First-principles data

crystal & symmetry & case & method & remark & E$_{form}$ [eV] \\
\hline
Ni$_{2}$PdPt & #8 & neutral Pt vacancy (VPt), 36-atom simulation cell, with respect to the elemental phases & GGA-PBEsol & doubtful: it relaxed to a cell whose proportions differ from the given one's by over 8% & 1.6 \\
InMgBa$_{4}$ & #123 & neutral Ba vacancy (VBa) (4-fold site), 24-atom simulation cell, with respect to the elemental phases & vdW-DF2 & doubtful: it includes the strain energy of another functional's geometry & 1.1 \\
AlCuV$_{2}$ & #123 & neutral Al antisite on the Cu site (Al$_\text{Cu}$), 32-atom simulation cell, with respect to the elemental phases & PET-OMAD-S (machine-learned potential) & - & -0.2 \\
Al$_{3}$Zn$_{4}$AgY$_{2}$ & #115 & neutral Zn vacancy (VZn) (site 3 of 3), 30-atom simulation cell, with respect to the elemental phases & r²SCAN+D3(BJ) & doubtful & 1.1 \\
Hf6Ir5Rh & P-1 & neutral Ir vacancy (next to 7 Hf and 4 Ir), 24-atom cell, from the pure elements & r²SCAN & - & 2.6 \\
Zn$_{4}$Y$_{3}$Sr & #123 & neutral Zn antisite on the Sr site (ZnSr), 32-atom simulation cell, with respect to the elemental phases & r²SCAN & - & 0.8 \\
SnGaAg$_{14}$ & #38 & neutral Ag interstitial (Ag$_\text{i}$), 32-atom simulation cell, with respect to the elemental phases & r²SCAN+D3(BJ)-ATM & doubtful: it includes the strain energy of another functional's geometry & 1.6 \\
W$_{2}$TiCr$_{2}$N$_{5}$ & #156 & neutral W vacancy (VW) (site 1 of 2), 40-atom simulation cell, with respect to the elemental phases & HSE & doubtful: it includes the strain energy of another functional's geometry & -6.1 \\
YRh5SnP2 & P4/mmm & neutral Rh-on-Sn antisite, 36-atom cell, from the pure elements & GGA-PBEsol & - & 2.8 \\
Ru$_{4}$WTi$_{3}$ & #166 & neutral Ru vacancy (VRu) (next to 7 Ti and 1 W), 32-atom simulation cell, with respect to the elemental phases & PET-MAD-S 1.6 (machine-learned potential) & - & 2.2 \\
Al$_{5}$GaIn$_{2}$N$_{8}$ & #8 & neutral Ga antisite on the In site (GaIn) (site 1 of 2), 32-atom simulation cell, with respect to the elemental phases & DFT-LDA & doubtful: it includes the strain energy of another functional's geometry & -1.3 \\
PdF$_{5}$ & #15 & neutral Pd vacancy (VPd), Pd-rich limit, 36-atom supercell & r²SCAN+D3(BJ) & - & 6.7 \\